First-principles data

Task: estimate the r²SCAN result for beta-O₆P₂Zn.
Answer: position of the strongest infrared absorption band 901 cm^-1, infrared intensity IIR of the strongest IR-active phonon 997 km/mol, total infrared intensity 6388 km/mol and highest longitudinal-optic (LO) polar mode frequency 1343 cm^-1